LDA predicts that Y4AgZn (P4/mmm, no. 123) has a calculated energy gap of 0.00 eV.
r²SCAN predicts that substitutional F on the O site in Cs2MoOBr5 (I4mm, no. 107) (1/4 substitution) has a net spin magnetization integrated over the cell of 5 μ_B and a maximum atom-resolved spin moment of 1.208 μ_B.
PBEsol predicts that a RhCu5(10-10) slab (R32, no. 155) (5.1 Å thick film) has an electronic density of states near the Fermi level (within about 0.2 eV) of 0.647 states/eV per atom.
HSE06 gives substitutional Sn on the As site in Sc3As2Se (C2/m, no. 12) (1/10 substitution) an electronic density of states near the Fermi level (within about 0.4 eV) of 0.232 states/eV per atom.
PBEsol gives BiGaO3 (Pmc21) an electron effective mass of 0.43 m₀.
HSE06 gives the (010) surface of Mg2Zn2Se3Te (Cm) (8.3 Å film) a surface energy γ of 0.37 J/m^2.
r²SCAN gives MnAl5 (P-62m, no. 189) a lattice parameter a of 4.661 Å, a cell length c of 4.479 Å, a mass density of 3.741 g/cm^3, a mean nearest-neighbor separation of 2.620 Å and a minimum distance between any two atoms of 2.552 Å.
PBEsol gives Ga3NAsSb (Imm2, no. 44) a lowest optical-branch frequency at the BZ center (negative for an imaginary mode) of 43.90 1/cm.